Ir (iridium) (Fm-3m), suspended (111)-oriented film, 0.89 nm in thickness,, number of atomic layers: 4, T: 300 K, transport axis: [10-1] / r²SCAN (remark: not checked against measurements) / Sharvin conductance per unit width with EF shifted by -0.2 eV 20.9 G₀/nm / Sharvin conductance per unit width with EF shifted by -0.1 eV 20.4 G₀/nm / Sharvin conductance per unit width with EF shifted by +0.1 eV 19.0 G₀/nm / Sharvin conductance per unit width with EF shifted by +0.2 eV 19.2 G₀/nm